Computed values

crystal	symmetry	system	theory	remark	result
Al2GaInBAs5	Cm	-	TASK	-	hole mass (harmonic mean over directions) 0.341 m_e
MgGeS3	Pnma	-	PBEsol	-	hole mass (harmonic mean over directions) 0.323 m_e; median energy of the optical transitions 2.501 eV
C10H6Te2	P-1	-	r2SCAN+D3(BJ)+SOC	-	hole mass (harmonic mean over directions) 2.219 m_e
Si2H2Cl4	P21/c	cell parameters taken from Ge2H2Cl4	r2SCAN+rVV10	doubtful	hole mass (harmonic mean over directions) 4.431 m_e
Mo2HfO8	P-3m1	-	sX-LDA	doubtful	hole mass (harmonic mean over directions) 4.399 m_e
tetragonal perovskite NbKO3	-	+5.4% [110]/[001] shear strain	PBEsol	doubtful	hole mass (harmonic mean over directions) 1.486 m_e
SnAgFrCl2F4	C2	biaxially strained by +1.6% in the (001) plane, cell otherwise fixed	r2SCAN+rVV10	doubtful	hole mass (harmonic mean over directions) 6.287 m_e
SnSiO4	P312	-	SCAN+rVV10	-	hole mass (harmonic mean over directions) 1.575 m_e